DFT results

At the HSE06 on r²SCAN+rVV10 geometries level, t-phase ZrO2 (space group P42/nmc) with 6.25 cation% Al and 3.12 cation% W (unstressed, disorder represented by a single Zr29Al2WO64 quasirandom cell) (remark: the same calculation in r2SCAN+rVV10 missed its lab check; the tetragonal cell is distorted, and is tetragonal only on average) shows an energy above the polar orthorhombic phase (Pca2_1) of -11.5 meV per formula unit. According to HISS, a C dangling bond (backed by three Si) with added NH2 near the interface of SiO2 on the polar faces of 4H-SiC (1.0 Å into the 4H-SiC from interface 2, the C face, (000-1), of 4H-SiC against SiO2) (remark: one site in one model; a lower structure may be missing; its depth differs with its charge; the same calculation in HSE06 missed its lab check) has an ε(+1/0) − E_VBM, 4H-SiC of 0.76 eV. At the HSE06 hybrid DFT level, a complex of a Ga atom occupying an Al lattice site and a S atom occupying a N lattice site (Ga(Al)–S(N)) in w-aluminum nitride (charge 0, spin 1/2, about Cs symmetry, nucleus: N with 3 Al at 1.85 to 1.89 Å and 1 Ga at 1.96 Å, 1.96 Å from the atom with the most spin, mean of 2 alike) shows a smallest-magnitude principal value of the ¹⁴N hyperfine tensor of 44.6 MHz, a ¹⁴N HFC principal value A_ii (second largest in magnitude) of 44.8 MHz, a largest-magnitude principal value of the ¹⁴N hyperfine tensor of 56.5 MHz and a core-polarization correction to the ¹⁴N Fermi-contact hyperfine coupling of -3.12 MHz. At the PBEsol ΔSCF on HSE06 geometries level, an O atom (bonded to 2 Ge at 1.75 Å with an angle of 123°; 3.7 Å from the defect's centre; 1.8 Å into the amorphous GeO2 from the interface) at a Ge dangling bond (backed by three Ge) (charge 0; spin moment 1 μB; at the interface) in a stack of GeO2 on Ge(001) (model 2) (remark: atoms' shifts narrowly missed their lab check; one small model of the interface; the mean of any spin-split line) shows an E_B − ⟨E_B⟩ for O 1s (average taken inside the amorphous GeO2 without the defect) of -0.70 eV. According to DD-PBE0 on HSE06 geometries, a complex of a Ti atom occupying a Hf lattice site and an Y atom occupying a Hf lattice site (Ti(Hf)–Y(Hf)) in ordered Hf0.5Zr0.5O2 (space group Pc) (polar orthorhombic phase, Hf and Zr in alternate (001) planes, charge 0, spin 1/2, about C1 symmetry, nucleus: Zr with 7 O at 2.03 to 2.25 Å, 3.18 Å from the atom with the most spin) (remark: hardly checked against measurements for such a metal; a lower, rearranged state exists; the isotropic part lacks core polarization) has a Zr-91 spin-dipolar hyperfine constant A_dip (A∥ = A_iso + 2A_dip) of -0.33 MHz. According to r²SCAN+rVV10, MoCl5 adsorbed on hydroxylated monoclinic HfO2(001), with 7.6 bridging OH per nm² (coverage 0.95 per nm², intact) (remark: at best metastable, as a reacted form is lower in r2SCAN+rVV10) has an E_def,surf of 2.12 eV, a deformation energy of the adsorbate of 3.14 eV, an interaction energy (E_int) of the distorted fragments, adsorbate and surface of -7.40 eV, a change in nonlocal dispersion energy on adsorption of -0.71 eV, a zero-point energy change upon adsorption (ΔZPE) of 0.04 eV and an ω_max of the adsorbate (harmonic) of 404 cm⁻¹. According to rev-vdW-DF2, CH2 on F/Mo(110) at an F precoverage of 10.7 atoms/nm² (A = 1.12 nm²) (remark: this method missed its lab check on clean surfaces; the layer rearranges into a higher form than its reference, and a lower one may exist; the layer has a lower arrangement that the search missed) has an energy of formation from CH4(g) and H2(g) of 0.41 eV and an adsorption energy penalty vs. the clean surface (positive = weaker binding) of 0.16 eV. According to r²SCAN+rVV10//rev-vdW-DF2, the reaction Pt(CH3)(Cp)* → Pt(Cp)* + CH3* on Pt(111) (remark: the same calculation in rev-vdW-DF2 missed its lab check; an adsorbate's ring lies on the surface, and has nearly left its metal) has a reaction barrier measured from the adsorbed reactant of 0.59 eV. At the r²SCAN with semicore states level, an O atom (bonded to 3 Ga at 1.84 to 2.17 Å) in am-Ga2O3 (pristine structure from quench run 8) (remark: such values missed their lab check; a learned potential made the glass) shows a C_Q(¹⁷O) of 5.21 MHz. According to rev-vdW-DF2, the cyclo[CH(SiI2)CHCHCHCH]* → cyclo[CH(SiI)CHCHCHCH]* + I* step on ZrSi2(021) (Si termination, axes c < a < b) (remark: the saddle is mainly another motion than the bond's breaking) has an I–Si distance in the transition state, breaking bond of 2.60 Å, a ν‡ (magnitude of the imaginary frequency, fixed slab) of 65 cm⁻¹, a net Bader charge of the adsorbate at the transition state of -1.02 e and a zero-point energy contribution to the forward activation barrier of -0.03 eV. According to RPBE//rev-vdW-DF2, the elementary step NiCl2* + Al* → AlCl* + NiCl* on Ni(111) (remark: this method puts whole depositions too far uphill) has a reaction energy E_rxn, non-interacting separate adsorbates of -0.89 eV. At the r2SCAN meta-GGA level, vanadium trialuminide (VAl3) (space group I4/mmm) (D0₂₂, uniaxial tension along [100], other stresses relaxed) shows a tensile modulus at low strain of 203 GPa. According to optB86b-vdW on r²SCAN geometries, Ta diffusion by exchange with a vacancy in N3Nb4 (space group I4/mmm) (Nb sublattice, paired with V_Nb, rich limits at the elemental references or the onset of spontaneous vacancy formation, other compounds not considered) (remark: the same calculation in r2SCAN missed its lab check; diffusion in real samples may be far faster) has an activation energy of diffusion with equilibrium vacancies, Nb-rich of 5.35 eV and an activation energy of diffusion with equilibrium vacancies, N-rich of 3.34 eV. At the r2SCAN meta-GGA level, an O atom (bonded to 1 In and 2 Ga; 1.61 Å from the defect) at interstitial H (charge +1; as a hydroxyl; nearest metals Ga at 2.4 Å, Ga at 2.5 Å, In at 2.6 Å, Ga at 2.7 Å and In at 3.0 Å) in non-crystalline In–Ga–Zn oxide with [In]:[Ga]:[Zn] = 1:2:1 (remark: not checked against measurements; a learned potential made the glass; without the cell's charged background, about 0.2 eV higher per unit of positive charge; with the core hole its sign may differ) shows an O 1s binding energy shift in the initial-state approximation, relative to the O mean in the pristine film of 0.36 eV and a ΔE_B(O 1s, initial state) with respect to the same site in the defect-free cell of 0.32 eV. According to r²SCAN+rVV10, the removal of one surface atom as Co(g) on CoSi2(111) with Si–Co–Si trilayer termination and 12.8 S atoms nm⁻² adsorbed on the initially clean surface (cell area 1.10 nm²) (remark: not checked against measurements; a rebuilt layer, which a real surface needn't reach; an upper bound) has a removal energy at the easiest site found, with any ligands taken from the surface of 6.04 eV. According to RPBE, W diffusion along the (10-12)[1-210] symmetric tilt grain boundary in hcp Ru (remark: the same calculation in r2SCAN missed its lab check) has an energy difference between substitutional W and the most stable state of W there of 0.00 eV and a relative stability of the W_Ru–V_Ru pair (energy above the most stable W state there) of 1.53 eV. According to r²SCAN+rVV10, a 6-atom Co cluster on bare Si(100), with buckled dimers (p(2×2)) (unreacted with the surface) (remark: this method missed its lab check; an atom lies within the surface; a larger cell may hold a lower, longer shape; rests on an intact structure that is metastable against reacting with the surface; its magnetic state differs between methods; the flat form isn't level) has a flat-lying to heaped or upright conversion energy of -0.94 eV. At the r²SCAN ΔSCF level, a Ti atom occupying an Al lattice site (Ti(Al)) in zinc-blende aluminum arsenide (space group F-43m) (charge +1, atom: As with 1 Ti at 2.47 Å and 3 Al at 2.49 to 2.50 Å, 2.5 Å from the defect) (remark: such values missed their lab check; one k-point can split like atoms by about 0.3 eV) shows an As 3d binding energy shift with respect to the pristine bulk of 0.35 eV, an As 3d initial-state CLS vs. defect-free bulk of 0.46 eV and a ΔE_B(As 3d) due to final-state effects (vs. the pristine host) of -0.11 eV. At the r²SCAN on r²SCAN+rVV10 geometries level, a Cl atom (in Cl3Si; bonded to Si; one of 3 alike) of reacted SiCl4 (split into Cl3Si (on P) and Cl (on In)) on clean (110) surface of InP (0.68 nm⁻² coverage) (remark: other products may be lower) shows an initial-state Bader charge of Cl (no core hole) of -0.74 e, a net Bader charge of the core-ionized chlorine atom, core-hole charge included of -0.03 e, a number of electrons gained by the adsorbate on core-hole formation from Bader analysis, which overestimates the charge transfer of 0.43 and a CLS_max − CLS_min for Cl 2p3/2 over like atoms (initial state) of 0.39 eV. According to RPBE//r²SCAN+rVV10, the removal of one surface atom as GeI2(g) on germanium (100) surface, initially bare with p(2×2) buckled dimers, with 7.8 × 10¹⁴ I atoms/cm² adsorbed (cell area 1.28 nm²) (remark: not checked against measurements; a rebuilt layer, which a real surface needn't reach; an upper bound) has a removal energy at the easiest site found, with any ligands taken from the surface of -0.43 eV. According to PBEsol on rescaled r²SCAN geometries, the V_Ti–Cl complex in AlNTi2 (space group P63/mmc) (Cl coordinated by 3 Ti, one Al displaced from its lattice site onto the Ti sublattice, vacancy formation energy included, referenced to Cl2 gas and elemental Ti) (remark: not checked against measurements) has an energy of solution ΔE_sol (ZPE not included) of 2.77 eV and a ΔE_sol (with r2SCAN ZPE correction) of 2.80 eV. At the rev-vdW-DF2 level, adsorbed cyclic CH2CH2CHCHCH on the Ti5Si3(0001) surface exposing both Si and Ti (remark: this method missed its lab check; the program warned about an electronic state) shows an energy of formation from CH4(g) and H2(g) of 3.30 eV. According to r²SCAN-D4//ωB97X-D3(BJ), the gas-phase abstraction reaction of Ta(CH3)3Cl2 with SiCl3 to give Ta(CH3)3Cl and SiCl4 (remark: the same calculation in ωB97M-V missed its lab check on transition metals' reaction enthalpies; strong spin-orbit coupling is left out) has an enthalpy change of the reaction at 298 K of -13.0 kJ/mol. According to r²SCAN with a full core hole, an O atom (neighbours Zn at 1.90 Å (which has 4 O), In at 2.09 Å (6 O), In at 2.22 Å (6 O)) in amorphous InZnO_x (In/Zn = 5/1) (sample 6, generated by quenching, no defect introduced, smeared by 1 eV, energy axis anchored to the peak position measured for ZnO) (remark: not checked against measurements; a learned potential made the glass) has a maximum cross-section σ_max of the 1st of 3 O K-edge absorption peaks of 0.72 Mb, an O K-edge XAS peak cross-section (peak 2 of 3) of 0.81 Mb and an O K-edge XAS peak height (absolute cross section, 3rd of 3 peaks) of 0.80 Mb.